Computed values

Compound  System  Method  Ground-state q<sub>Bader</sub>(Ge) [e]
bixbyite yttrium oxide  Vac<sub>O</sub>-Ge<sub>Y</sub> associate, charge +3, on the Y site with 6 O at 2.25 to 2.33 Å, atom: Ge with 4 O at 1.79 to 1.84 Å, part of the defect  r2SCAN  2.38